AM05 predicts that Ba3SrCa4Sn4 [Pm, No. 6] (remark: doubtful: it includes the strain energy of another functional's geometry) has an excess enthalpy over a mechanical mixture of Pnma BaCaSn and Pnma SrCaSn of 2.126 meV per atom.